Simulation summary

GFN1-xTB (tight binding) gives Pb3 Se1 Sn1 Te3 (P4/mmm) (+1% axial strain in the [110] direction) an energy relative to the unstrained cell of 2.653 meV/atom and a uniaxial stress, positive in tension of 3.017 GPa. r2SCAN+D3(BJ) predicts that As1 Ga2 P1 (P3m1) ((10-10) in-plane biaxial strain of -3%) has an energy relative to the unstrained cell of 24.08 meV/atom and a mean in-plane stress, positive in tension of -6.125 GPa. PET-OMAD-S (machine-learned potential) predicts that Ba4Ta2O9 (P63/m) (-1.2% biaxial strain in the (0001) plane) has an energy relative to the unstrained cell of 2.343 meV/atom and a mean in-plane stress, positive in tension of -1.785 GPa. PET-MAD-S 1.6 (machine-learned potential) gives a 2D slab of Mo1 S4 W1 (+1.5% in-plane uniaxial strain perpendicular to the shortest lattice vector, other dimensions fixed) an energy relative to the unstrained cell of 2.837 meV/atom and a uniaxial stress, positive in tension of 2.051 N/m. DFT-PBEsol predicts that Cu3Au-type PdAu3 (-3% axial strain in the [001] direction) has an energy relative to the unstrained cell of 2.524 meV/atom and a uniaxial stress, positive in tension of -1.358 GPa. CHGNet 0.3.0 (machine-learned potential) predicts that spinel CdCr2Se4 (-2% axial strain in the [111] direction) has an energy relative to the unstrained cell of 1.395 meV/atom and a uniaxial stress, positive in tension of -0.894 GPa. PET-MAD-S 1.6 (machine-learned potential) predicts that wurtzite ZnSe (P63mc) (+3% biaxial strain in the (0001) plane) has an energy relative to the unstrained cell of 15.09 meV/atom and a mean in-plane stress, positive in tension of 3.413 GPa. PET-MAD-S 1.6 (machine-learned potential) gives C8 Mo3 Si5 (P3m1) ((0001) in-plane biaxial strain of +1.5%) an energy relative to the unstrained cell of 6.725 meV/atom and a mean in-plane stress, positive in tension of 6.229 GPa. DFT-PBEsol predicts that Ge3 Sn1 (P-3m1) ((0001)-plane biaxial strain: +1.6%, cell clamped out of plane) has an energy relative to the unstrained cell of 5.333 meV/atom and a mean in-plane stress, positive in tension of 2.131 GPa. DFT (LDA) gives Ga1 N2 Sc1 (R-3m) ((0001) in-plane biaxial strain of -1%) an energy relative to the unstrained cell of 3.481 meV/atom and a mean in-plane stress, positive in tension of -5.630 GPa. SevenNet-0 (machine-learned potential) gives Al2 Co1 Ni1 (P4/mmm) ((110) in-plane biaxial strain of -3.6%) an energy relative to the unstrained cell of 11.56 meV/atom and a mean in-plane stress, positive in tension of -4.207 GPa. PET-OMat-S (machine-learned potential) predicts that Nb1 O4 Sc1 (Pmn21) (uniaxial strain ∥ [001]: -3%, transverse dimensions constant) has an energy relative to the unstrained cell of 8.578 meV/atom and a uniaxial stress, positive in tension of -7.858 GPa. PET-OMAD-S (machine-learned potential) predicts that Nb ((001) in-plane biaxial strain of -1.5%) has an energy relative to the unstrained cell of 4.198 meV/atom and a mean in-plane stress, positive in tension of -2.677 GPa. DFT-PBEsol predicts that monoclinic ZrO2 (P21/c) (-1% uniaxial strain along [010]) has an energy relative to the unstrained cell of 0.862 meV/atom and a uniaxial stress, positive in tension of -2.280 GPa. GFN1-xTB (tight binding) predicts that Mo2 S1 Se3 (P3m1) ((0001)-plane biaxial strain: +3%, cell clamped out of plane) (remark: doubtful: it relaxed to a cell whose proportions differ from the given one's by over 8%) has an energy relative to the unstrained cell of 16.77 meV/atom and a mean in-plane stress, positive in tension of 4.390 GPa. EAM (force field) gives L10 NiFe (P4/mmm) (-3% biaxial strain in the (001) plane) an energy relative to the unstrained cell of 12.92 meV/atom and a mean in-plane stress, positive in tension of -7.407 GPa.